PBEsol0 predicts that orthorhombic SnAg$_{2}$ZnS$_{4}$ [#23] has a calculated energy band gap of 2.70 eV.

DFT-HSE06 gives tetragonal ordered Mg$_{0.6}$Hg$_{0.4}$Se [#119] ((001)-plane biaxial strain: +1.5%, cell clamped out of plane) a calculated energy band gap of 1.38 eV.

PBEsol+DMFT predicts that cubic AlCoPtMn [#216] has a calculated energy band gap of 0.00 eV.

DFT (LDA) gives monoclinic Ni$_{3}$Pt$_{3}$FeMn [#12] a calculated energy band gap of 0.00 eV.

BLYP gives tetragonal FeLiP [#129] (at p = 1.5 GPa) a calculated energy band gap of 0.00 eV.

DFT-r2SCAN gives ZrRuCo4 [F-43m] a calculated energy band gap of 0.00 eV.

rev-vdW-DF2 predicts that U2RhTl8 intermetallic [P4/mmm] has a calculated energy band gap of 0.00 eV.

DFT (LDA) predicts that tetragonal BiMnO$_{4}$ [#141] (↑↑↓↓ spin order) has a calculated energy band gap of 0.00 eV.